| compound | space group | functional | result |
|---|---|---|---|
| Cu2VO3(AsO4) | Cm | r²SCAN+U | V quadrupolar coupling constant CQ (absolute value) 5.37 MHz; maximum vanadium nuclear quadrupole resonance (NQR) frequency 1.15 MHz; principal EFG component Vzz at the As site 11.2 ×10²¹ V/m²; EFG asymmetry (As) 0.20; As quadrupolar coupling constant CQ (absolute value) 84.1 MHz; maximum arsenic nuclear quadrupole resonance (NQR) frequency 42.4 MHz |
| Ti2Pt9Al | P4/mmm | r²SCAN | Al quadrupolar coupling constant CQ (absolute value) 0.309 MHz; maximum aluminum nuclear quadrupole resonance (NQR) frequency 0.093 MHz |
| CsAsF4 | P2_1 | r²SCAN | As quadrupolar coupling constant CQ (absolute value) 177 MHz; maximum arsenic nuclear quadrupole resonance (NQR) frequency 89.0 MHz |
| BaCo2Al9 | P6/mmm | r²SCAN | Co quadrupolar coupling constant CQ (absolute value) 28.1 MHz; maximum cobalt nuclear quadrupole resonance (NQR) frequency 6.02 MHz |
| BaMo3Te3 | P6_3/m | r²SCAN+rVV10 | Mo quadrupolar coupling constant CQ (absolute value) 3.66 MHz; maximum molybdenum nuclear quadrupole resonance (NQR) frequency 0.973 MHz; principal EFG component Vzz at the Te site -15.5 ×10²¹ V/m²; EFG asymmetry (Te) 0.81 |
| Sr3Ca3SnS8 | R-3m | r²SCAN+rVV10 | Ca quadrupolar coupling constant CQ (absolute value) 1.13 MHz; maximum calcium nuclear quadrupole resonance (NQR) frequency 0.233 MHz; principal EFG component Vzz at the Sn site 0.52 ×10²¹ V/m²; EFG asymmetry (Sn) 0.00 |
| Na3Bi3PaSe8 | R-3m | r²SCAN+rVV10 | Bi quadrupolar coupling constant CQ (absolute value) 49.7 MHz; maximum bismuth nuclear quadrupole resonance (NQR) frequency 8.08 MHz |
| CaMgAgZn2 | Imm2 | r²SCAN | Mg quadrupolar coupling constant CQ (absolute value) 1.78 MHz; maximum magnesium nuclear quadrupole resonance (NQR) frequency 0.487 MHz; principal EFG component Vzz at the Ag site -6.56 ×10²¹ V/m²; EFG asymmetry (Ag) 0.49 |
| CaCuSeF | P4/nmm | r²SCAN | Cu quadrupolar coupling constant CQ (absolute value) 2.59 MHz; maximum copper nuclear quadrupole resonance (NQR) frequency 1.30 MHz; principal EFG component Vzz at the Se site 3.31 ×10²¹ V/m²; EFG asymmetry (Se) 0.00; principal EFG component Vzz at the F site 0.66 ×10²¹ V/m²; EFG asymmetry (F) 0.00 |
| K3Bi2ScSe6 | C2/m | r²SCAN+rVV10 | Sc quadrupolar coupling constant CQ (absolute value) 2.34 MHz; maximum scandium nuclear quadrupole resonance (NQR) frequency 0.495 MHz |
| TiNbAuZn | Pmmm | r²SCAN | Nb quadrupolar coupling constant CQ (absolute value) 30.4 MHz; maximum niobium nuclear quadrupole resonance (NQR) frequency 5.04 MHz; principal EFG component Vzz at the Zn site -4.41 ×10²¹ V/m²; EFG asymmetry (Zn) 0.41; Zn quadrupolar coupling constant CQ (absolute value) 13.0 MHz; maximum zinc nuclear quadrupole resonance (NQR) frequency 3.78 MHz |
| MgMnFeO4 | P4122 | r²SCAN+U | Mn quadrupolar coupling constant CQ (absolute value) 30.5 MHz; maximum manganese nuclear quadrupole resonance (NQR) frequency 9.12 MHz; principal EFG component Vzz at the Fe site -0.45 ×10²¹ V/m²; EFG asymmetry (Fe) 0.44 |
| La2Ir3ZnGe4 | P-4m2 | r²SCAN | Zn quadrupolar coupling constant CQ (absolute value) 0.307 MHz; maximum zinc nuclear quadrupole resonance (NQR) frequency 0.092 MHz |
| Pd2TaGa | P4/mmm | r²SCAN | Ga quadrupolar coupling constant CQ (absolute value) 6.20 MHz; maximum gallium nuclear quadrupole resonance (NQR) frequency 3.10 MHz |
| Rb2LiRhH6 | P-3m1 | r²SCAN | Li quadrupolar coupling constant CQ (absolute value) 0.302 MHz; maximum lithium nuclear quadrupole resonance (NQR) frequency 0.151 MHz; principal EFG component Vzz at the Rh site 0.99 ×10²¹ V/m²; EFG asymmetry (Rh) 0.00; principal EFG component Vzz at the H site 0.98 ×10²¹ V/m²; EFG asymmetry (H) 0.15 |
| CsUZrTe5 | Pmma | r²SCAN+rVV10 | Zr quadrupolar coupling constant CQ (absolute value) 25.2 MHz; maximum zirconium nuclear quadrupole resonance (NQR) frequency 7.53 MHz |
| ScNiZn | Pnma | r²SCAN | Ni quadrupolar coupling constant CQ (absolute value) 17.2 MHz; maximum nickel nuclear quadrupole resonance (NQR) frequency 9.27 MHz; principal EFG component Vzz at the Zn site -3.99 ×10²¹ V/m²; EFG asymmetry (Zn) 0.07; Zn quadrupolar coupling constant CQ (absolute value) 11.8 MHz; maximum zinc nuclear quadrupole resonance (NQR) frequency 3.52 MHz |
| YSGG (Y3Sc2Ga3O12) | - | r²SCAN | O quadrupolar coupling constant CQ (absolute value) 3.47 MHz; maximum oxygen nuclear quadrupole resonance (NQR) frequency 1.03 MHz |
| Ti3Nb | P6_3/mmc | r²SCAN | Nb quadrupolar coupling constant CQ (absolute value) 16.8 MHz; maximum niobium nuclear quadrupole resonance (NQR) frequency 2.80 MHz |
| CuSbSe | Pnma | r²SCAN | Sb quadrupolar coupling constant CQ (absolute value) 281 MHz; maximum antimony nuclear quadrupole resonance (NQR) frequency 74.4 MHz; principal EFG component Vzz at the Se site 29.6 ×10²¹ V/m²; EFG asymmetry (Se) 0.01 |
| CrCoP | Pnma | r²SCAN | Co quadrupolar coupling constant CQ (absolute value) 24.9 MHz; maximum cobalt nuclear quadrupole resonance (NQR) frequency 5.12 MHz; principal EFG component Vzz at the P site -1.50 ×10²¹ V/m²; EFG asymmetry (P) 0.75 |
| ScHfFeCu | P4mm | r²SCAN | Hf quadrupolar coupling constant CQ (absolute value) 730 MHz; maximum hafnium nuclear quadrupole resonance (NQR) frequency 156 MHz; principal EFG component Vzz at the Fe site 1.85 ×10²¹ V/m²; EFG asymmetry (Fe) 0.00; principal EFG component Vzz at the Cu site -2.10 ×10²¹ V/m²; EFG asymmetry (Cu) 0.00 |
| Na2LiAlH6 | R-3 | r²SCAN | Li quadrupolar coupling constant CQ (absolute value) 0.0094 MHz; maximum lithium nuclear quadrupole resonance (NQR) frequency 0.0047 MHz; principal EFG component Vzz at the Al site -0.008 ×10²¹ V/m²; EFG asymmetry (Al) 0.00; Al quadrupolar coupling constant CQ (absolute value) 0.029 MHz; maximum aluminum nuclear quadrupole resonance (NQR) frequency 0.009 MHz |
| Ca2CrF8 | P-1 | r²SCAN+U | Cr quadrupolar coupling constant CQ (absolute value) 32.6 MHz; maximum chromium nuclear quadrupole resonance (NQR) frequency 18.1 MHz |